Simulation summary

Calculations on Cl substituting for Se in UOSe (P4/nmm) (12.5% Cl) with r2SCAN meta-GGA yield a total magnetization of the cell of 17 Bohr magnetons and a highest spin moment of any atom of 1.832 Bohr magnetons.
With r2SCAN meta-GGA, we obtain for a Tl_{Rb} center in perovskite RbUO₃ (site fraction 1/7) a total magnetization of the cell of 7 Bohr magnetons and a highest spin moment of any atom of 0.888 Bohr magnetons.
Calculations on the (110) Pt1 Rh1 W1 surface (Imm2, #44) (8.9 Å thick film) with TM yield an electron work function of 5.17 eV.
Calculations on Ag2 Si2 Yb1 (I4/mmm, #139) with HISS yield a computed energy gap of 0.00 eV.
Calculations on the (100) Au3 Pd4 Ta2 surface (C2/m, #12) (8.4 Å thick film) with MACE-MPA-0 (machine-learned potential) yield a surface energy of 1.94 J m-2.
Calculations on a Sb_{Sn} center (site 2 of 2) in Si5 Sn3 (I-42m, #121) (site fraction 1/15) with MACE-MPA-0 (machine-learned potential) yield a ΔE_sub of 0.24 eV.
With DFT-LDA, we obtain for a 2D form of F2 O3 Te2 (P-1, #2) (layer number N = 1) an electron affinity of 4.01 eV.
Calculations on a Ge_{As} center (5-fold site) in As₂S₃ (arsenic trisulfide) (Pnma, #62) (6.25% Ge-doped) with LC-ωPBE yield a total magnetization of the cell of 1 Bohr magnetons and a highest spin moment of any atom of 0.234 Bohr magnetons.
Calculations on Au1 Ga1 Hf4 N2 (P-6m2, #187) with vdW-DF2 yield a computed energy gap of 0.00 eV.
With vdW-DF-C09, we obtain for the (11-20) surface of NiAgCu4 (P-3m1) (7.8 Å film) an electron work function of 4.34 eV.
Calculations on the (10-10) Gd1 Pd1 Sb1 surface (P6₃mc, #186) (7.9 Å thick film) with MACE-MPA-0 (machine-learned potential) yield a surface energy of 1.12 J m-2.
With DFT (PBEsol), we obtain for cubic perovskite KUO₃ an average volume per atom of 15.7 Å3/atom.